DFT results

Task: estimate the HSE result for NiAuF6 (R-3).
Answer: calculated smallest valence-to-conduction band separation at the same k-point 2.21 eV and calculated energy gap including spin-orbit interaction 1.92 eV

Q: What does HSE give for GaNOZn (P1, #1)?
A: The calculated smallest valence-to-conduction band separation at the same k-point is 0.48 eV, the calculated energy gap including spin-orbit interaction is 0.48 eV and the calculated lowest direct bandgap including spin-orbit interaction is 0.48 eV.

Task: estimate the HSE result for C10H40Mn2N10S6Sn2 (P-1).
Answer: calculated smallest valence-to-conduction band separation at the same k-point 3.20 eV and calculated energy gap including spin-orbit interaction 3.20 eV

Task: estimate the HSE result for AlCa2GaO5 (Ima2, #46).
Answer: calculated smallest valence-to-conduction band separation at the same k-point 4.48 eV and calculated energy gap including spin-orbit interaction 4.48 eV

Q: What does HSE give for As2La2MnO2Zn (P-4m2, #115)?
A: The calculated smallest valence-to-conduction band separation at the same k-point is 1.96 eV.

Q: What does HSE give for inverse spinel magnesium indium oxide (Imma, #74)?
A: The calculated smallest valence-to-conduction band separation at the same k-point is 2.97 eV and the calculated energy gap including spin-orbit interaction is 2.98 eV.

Task: estimate the r2SCAN+rVV10 result for Rb2YP2S7 (C2).
Answer: calculated smallest valence-to-conduction band separation at the same k-point 2.54 eV

Q: What does r2SCAN+rVV10 give for CsOTl (C2/m, #12)?
A: The calculated smallest valence-to-conduction band separation at the same k-point is 2.10 eV and the calculated energy gap including spin-orbit interaction is 1.75 eV.

Q: What does HSE give for lammerite (copper(II) arsenate) (P2_1/c, #14)?
A: The calculated smallest valence-to-conduction band separation at the same k-point is 3.90 eV.

Q: What does HSE give for ClH2O2Pr (P2_1/m, #11) (remark: 4f levels left out)?
A: The calculated smallest valence-to-conduction band separation at the same k-point is 6.45 eV.

Q: What does HSE give for CrF5Hg (C2/c, #15)?
A: The calculated smallest valence-to-conduction band separation at the same k-point is 3.95 eV and the calculated energy gap including spin-orbit interaction is 3.91 eV.

Task: estimate the HSE result for RbKS2 (P-62m).
Answer: calculated smallest valence-to-conduction band separation at the same k-point 2.83 eV and calculated energy gap including spin-orbit interaction 2.63 eV